At the HSEsol level, the (100) face of Nb2Ni in #140 (12.3 Å thick film) (remark: doubtful: it includes the strain energy of another functional's geometry) shows a surface energy of 2.8 J m⁻².